Formula	Space group	Case	Method	Result	experiment
BaCu	#221	-	DFT-PBE	formation energy 0.1 eV/atom	-
RbYCr2O6	P4/mmm	-2.4% uniaxial strain along [100]	DFT-PBE	net magnetic moment 0.4 μB/atom	-
NiAs-type PtSn	P63/mmc	-	LDA (VWN)+SOC	density of states within about 0.2 eV of the Fermi level 0.382 states/eV per atom; mean Fermi velocity 9.191 10⁵ m/s	-
Mg3CdZn4S8	#6	-	DFT-PBE	hole mass (harmonic mean over directions) 0.556 m_e	-
CuCdS2	P-4m2	-	PET-OMat-S (machine-learned potential)	volume 22 Å³/atom	-
Nb4VN5	#139	-	DFT-HSE06	largest spin moment on one atom 1.560 μB	-
ZrSnS2Se2	-	nanosheet, uniaxial strain ε_xx = -1%, x ∥ shortest lattice vector	optB88-vdW	work function 6.1 eV	-
Zr3Ni4Si6	#139	-	DFT-PBE	formation energy -0.7 eV/atom	-
TaNb3N4	#44	-2.4% (001) biaxial strain	MACE-MPA-0 (machine-learned potential)	energy relative to the unstrained cell 26.39 meV/atom; mean in-plane stress, positive in tension -16.57 GPa	-
HfSi4C5	#156	-	GFN1-xTB (tight binding)	elastic constant C33 343.4 GPa; elastic constant C44 6.74 GPa	-
Pt5InP	#123	-	DFT-PBE	formation energy -0.4 eV/atom	-
GaAl4Sb5	#160	-0.75% (0001) biaxial strain	PET-OMAD-S (machine-learned potential)	volume 29 Å³/atom	-
BN	#42	uniaxial strain ε = -3% along [010]	DFT (LDA)	calculated band gap 3.0 eV	unstrained BN (hexagonal, P63/mmc): band gap 6.4 eV (approximate)
PbZrO3	#38	-	DFT (LDA)	formation energy -2.9 eV/atom	-
Bi2ScAlO6	#146	-	MACE-MPA-0 (machine-learned potential)	volume 13 Å³/atom	-
Ni2CuSn	#38	P = 3 GPa	DFT-r2SCAN	density of states within about 0.2 eV of the Fermi level 0.566 states/eV per atom	-